Crystal & System & Method & Remark & Average M–OH bond length for surface OH coordinated to 4 cations [Å] & Mean Bader charge q_B of surface OH species shared by 4 metal centres [e] \\
\hline
free-standing (10-11) film of 6 cation layers cut from hexagonal (P-3m1) La2O3 & indexed on a 3.9 × 3.9 × 6.1 Å cell, 2×1 cell, with 3 HF taken up on each face per 55 Å² cell & r²SCAN+rVV10 & not checked against measurements & 2.65 & -0.78 \\